Simulation summary

ZrHfO<sub>4</sub> in Pc, pair made of a Si atom occupying a Hf lattice site and a Ta atom occupying a Hf lattice site, polar orthorhombic phase, Hf and Zr in alternate (001) planes, charge 0, spin 1/2, about C1 symmetry, nucleus: Zr with 7 O at 2.06 to 2.26 Å, 3.35 Å from the atom with the most spin by HSE06 hybrid DFT (remark: hardly checked against measurements for such a metal; this charge is never the stable one; the isotropic part is numerically unsure by about 3 MHz; the isotropic part lacks core polarization) => zirconium-91 principal hyperfine coupling (smallest in magnitude) -6.86 MHz, ⁹¹Zr principal hyperfine coupling constant of intermediate magnitude -8.31 MHz, A(⁹¹Zr) principal value (largest in magnitude) -9.89 MHz
zircon (ZrSiO<sub>4</sub>), pair made of a N atom occupying an O lattice site and a N atom occupying an O lattice site, charge -1, spin 1/2, about C1 symmetry, nucleus: Zr with 7 O at 2.13 to 2.30 Å and 1 N at 2.16 Å, 2.16 Å from the atom with the most spin by HSE06 hybrid DFT (remark: this charge is never the stable one; the isotropic part is numerically unsure by about 3 MHz; the isotropic part lacks core polarization) => zirconium-91 principal hyperfine coupling (smallest in magnitude) 12.2 MHz, ⁹¹Zr principal hyperfine coupling constant of intermediate magnitude 15.0 MHz, A(⁹¹Zr) principal value (largest in magnitude) 16.1 MHz
monoclinic ZrO<sub>2</sub> in P2<sub>1</sub>/c, pair made of a Sc atom occupying a Zr lattice site and an O monovacancy, charge +2, spin 1/2, on the O site with 3 Zr at a mean 2.09 Å, about C1 symmetry, nucleus: Zr with 6 O at 2.03 to 2.26 Å, 3.61 Å from the atom with the most spin by HSE06 hybrid DFT (remark: the isotropic part is numerically unsure by about 3 MHz; the isotropic part lacks core polarization) => zirconium-91 principal hyperfine coupling (smallest in magnitude) 0.98 MHz, ⁹¹Zr principal hyperfine coupling constant of intermediate magnitude 1.72 MHz, A(⁹¹Zr) principal value (largest in magnitude) 1.97 MHz